{"formula": "SrCaSTe", "sg": "R3m", "case": "+1% uniaxial strain along [0001]", "xc": "HSE06@PBE", "calculated band gap [eV]": 2.40}
{"formula": "Ru2WTiN2", "sg": "P4mm", "xc": "PET-OMat-S (machine-learned potential)", "V/N [A^3/atom]": 12.1}